DFT-PBE predicts that ordered Sn0.25Ge0.75O (space group Pm, monoclinic) has a calculated smallest direct gap of 1.536 eV.
HSE06@PBE gives Ca2BiTaO6 (space group I4/m, tetragonal) (at 4 GPa) a calculated smallest direct gap of 3.531 eV.